We ran r2SCAN on HSE06 geometries on C on O's site next to La on Hf's site in monoclinic HfO2 (space group P21/c) (charge -2, spin 1/2, on the O site with 4 Hf at a mean 2.20 Å, about C1 symmetry, nucleus: Hf with 6 O at 2.05 to 2.34 Å and 1 C at 2.15 Å, 2.15 Å from the atom with the most spin) and found that its net spin on the atom (in its Voronoi cell) is 0.016 electrons.
When a N-for-O substitution (NO) in cubic In2O3 (charge state -1, free-carrier scattering neglected, defect concentration 1 × 10²⁰ cm⁻³) is calculated with r2SCAN + T-matrix and Boltzmann transport (remark: this method missed its lab check on dopants that give free carriers), the mean phonon-defect scattering rate from the mass change alone (0.5 THz) is 4.6e-06 ns⁻¹, the mean phonon-defect scattering rate from the mass change alone (1 THz) is 7e-05 ns⁻¹, the mean phonon-defect scattering rate from the mass change alone (1.5 THz) is 0.00034 ns⁻¹, the mean phonon-defect scattering rate from the mass change alone (2 THz) is 0.0010 ns⁻¹, the mean phonon-defect scattering rate from the mass change alone (3 THz) is 0.0037 ns⁻¹ and the mean phonon-defect scattering rate from the mass change alone (4 THz) is 0.0046 ns⁻¹.
When the reaction Ru(cymene)(chd)* + O* → Ru(cyclo[CH2CHCHCHCHCH])(cymene)* + OH* on Ru(10-15) precovered with 5.9 O per nm² (1.69 nm² cell, chd: 1,3-cyclohexadiene, cymene: p-cymene) is calculated with harmonic transition-state theory on rev-vdW-DF2 (remark: this method missed its lab check on clean surfaces' barriers; the layer rearranges into a higher form than its reference, and a lower one may exist; an adsorbate's ring lies on the surface, and has nearly left its metal; an adsorbed state may be short-lived; it may split as it lands; the barrier may be far too high, as the path may not begin at the reactant's lowest pose; the search may have missed a lower arrangement of the layer; may be too fast, as any rise to the separated fragments isn't counted), the log10 of the forward rate constant in s⁻¹ (200 °C, per site at unit coverages) is -2.0, the log10 of the forward rate constant in s⁻¹ (300 °C, per site at unit coverages) is 0.6 and the log10 of the forward rate constant in s⁻¹ (400 °C, per site at unit coverages) is 2.5.
When interstitially incorporated C close to where the SiO2 film meets the 4H-SiC(1-100) substrate (located 0.6 Å from interface 2 within a-SiO2, at q = +2 bonded to 1 C + 1 O, at q = -2 bonded to 1 C + 2 Si) is calculated with DFT-HSE06 (remark: one site in one model), the net spin moment (charge state 0) is 0.00 μB, the length of the C atom's shortest bond, to O (charge state 0) is 1.336 Å and the intrinsic atomic orbital (IAO) charge of the C atom (charge state 0) is -0.01 e.
When interstitial hydrogen near the interface between Si4O5N2 and Si(001) (8.2 Å into Si from interface 2, q=+1 bonding 2 Si, q=-1 bonding 1 Si, EF at VBM(Si), H2 molecule reservoir) is calculated with HISS (remark: one site in one model; its depth differs with its charge; not checked against measurements), the formation energy (charge -1) is 2.83 eV.
When an N atom (in Cl3H2NTa; bonded to 2 H and Ta; accepting an H bond from N) of the adsorbed product of the step N-TaCl4* + NH2 → N-TaCl3(NH2)* + Cl (earlier: TaCl5 binds at N-H and loses Cl as HCl) on θ-TaN(0001), with a full layer of NH in the places of the next N (coverage = 1.12/nm2) is calculated with r2SCAN on r2SCAN+rVV10 geometries (remark: an idealized termination; the product may have lower forms), the Bader charge of N (ground state) is -1.33 e, the Bader charge of N (with the core hole, counting its charge) is -1.24 e and the adsorbate's gain of Bader electrons with the core hole (which overstates the charge transfer) is 0.69.
When a single Pd adatom on bare InAs(110) is calculated with r2SCAN+rVV10 (remark: the adatom is metastable, as it's lower once it enters or rearranges the surface; it lies within the top layers, so is no ordinary adatom), the distance to the nearest As atom (at its lowest site) is 2.48 Å, the height above the clean surface's outermost atom (at its lowest site) is -0.78 Å, the Bader charge (at its lowest site) is -0.33 e and the magnitude of its Hirshfeld spin moment (at its lowest site) is 0.00 μB.
When a Ni-for-Ti substitution (NiTi) in rutile O2Ti (space group P42/mnm) (M_tot = 0 μ_B at q = 0, M_tot = 1 μ_B at q = -1) is calculated with DFT-r2SCAN (remark: the same atoms are lower as another defect; the spin is unsure; a lower electronic state was found; depends on the cell's size; such values missed their lab check), the relaxation energy (charge 0, from the geometry of charge -1) is 0.81 eV, the Huang Rhys factor (charge 0, from the geometry of charge -1) is 20, the effective phonon energy (charge 0, along the 0/-1 configuration coordinate) is 32 meV, the relaxation energy (charge -1, from the geometry of charge 0) is 0.85 eV, the Huang Rhys factor (charge -1, from the geometry of charge 0) is 20 and the effective phonon energy (charge -1, along the 0/-1 configuration coordinate) is 34 meV.